Calculated properties

When Mg substituting for Al at the 180° domain wall on (213̄0) in wurtzite AlN (an IDB* with a kink every 2½ cells, whose step moves those kinks, at -2% biaxial strain across the polar axis, charge -1, one defect per 81 Å² of wall) is calculated with r²SCAN+rVV10, the d_min(Mg) at the lowest-energy domain-wall site is 1.99 angstrom, the Bader partial charge of the magnesium atom at its most favorable site at the domain wall is 1.69 e, the shortest bond distance around Mg in the more stable domain is 1.99 angstrom and the q_Bader(Mg) in the preferred domain is 1.69 e.
We ran r²SCAN+rVV10 on substitutional Mg_Hf defect at the (010) 180° domain wall of Pca2_1 HfO₂ (with the tetragonal pattern reversed and the polar layers in register, which is locally Pbca, charge -2, defect at (0, 0, 0) of the non-polar parent's cell, one defect per 53 Å² of wall) and found that its d_min(Mg) at the lowest-energy domain-wall site is 2.05 angstrom, its Bader partial charge of the magnesium atom at its most favorable site at the domain wall is 1.78 e, its shortest bond distance around Mg in the more stable domain is 2.04 angstrom and its q_Bader(Mg) in the preferred domain is 1.78 e.